DFT results

crystal & space group & system & functional & result \\
\hline
Co8Al7W & Cmmm & middle impurity pair & DFT-r2SCAN & N(E) within ~0.4 eV of E_F 0.408 states/eV per atom; spin polarization near the Fermi level 44.50 %; net spin magnetic moment per cell 7.668 Bohr magnetons; max. atomic spin moment m_s 0.780 Bohr magnetons; energy of the pair relative to the two isolated defects -0.412 eV \\
CuBiO3 & - & (001)-oriented film, approximately 13 Å thick, indexed in the ordered unit cell, with As on the outermost Bi sites & DFT-r2SCAN & conduction band minimum below the vacuum level 5.9 eV \\
(010)-oriented Ru5Rh surface & Cm & t_film = 8.1 Å & DFT-r2SCAN & vacuum work function 4.4 eV \\
La2Au4ZnGa3 & P-4m2 & Li incorporated on the Ga sublattice (5-fold site), 1 out of 12 & HISS & N(E) within ~0.4 eV of E_F 0.446 states/eV per atom \\